Simulation summary

- MoO2(acac)2 adsorbed on Mo(321) precovered with 1.2 acac per nm², 1.67 nm² cell, acac: acetylacetonate: rev-vdW-DF2 (remark: this method missed its lab check on clean surfaces; an adsorbed state may be short-lived) change in adsorption energy from the clean surface (positive if weaker) 1.00 eV
- CH$_{3}$CH(CH$_{3}$)OH/Ru(0001) precovered with cod at a density of 1.3 nm⁻², 1.59 nm² cell, cod: 1,5-cyclooctadiene: RPBE//rev-vdW-DF2 (remark: the same calculation in rev-vdW-DF2 missed its lab check on clean surfaces; the clean surface's cell may differ in width) change in adsorption energy from the clean surface (positive if weaker) 0.21 eV
- O$_{2}$ adsorbed on Ir(111) precovered with 2.5 Me-amd per nm², 1.61 nm² cell, Me-amd: N,N'-dimethylacetamidinate: rev-vdW-DF2 (remark: this method missed its lab check on clean surfaces; an adsorbed state may be short-lived; the clean surface's cell may differ in width) change in adsorption energy from the clean surface (positive if weaker) -0.32 eV
- RhF$_{6}$* on Zn-precovered Rh(111), 15.9 Zn nm⁻², supercell area of 1.01 nm²: rev-vdW-DF2 (remark: this method missed its lab check on clean surfaces; it may split as it lands; it binds differently on the clean surface) change in adsorption energy from the clean surface (positive if weaker) -1.15 eV
- SiH$_{3}$CH$_{3}$ adsorbate on RuSi(110) in the CsCl structure, terminated by both Ru and Si, carrying 14.4 preadsorbed Si per nm², supercell area of 0.97 nm²: r²SCAN+rVV10//rev-vdW-DF2 (remark: the same calculation in rev-vdW-DF2 missed its lab check on clean surfaces; it may split as it lands; it binds differently on the clean surface) change in adsorption energy from the clean surface (positive if weaker) 1.56 eV
- atomic H adsorbed on Si-terminated CoSi2(111) precovered with 3.4 (EtCp) per nm², supercell area of 1.49 nm²: r²SCAN+rVV10//rev-vdW-DF2 (remark: the same calculation in rev-vdW-DF2 missed its lab check on clean surfaces; the layer has a lower arrangement that the search missed; the clean surface's cell may differ in width) change in adsorption energy from the clean surface (positive if weaker) -0.18 eV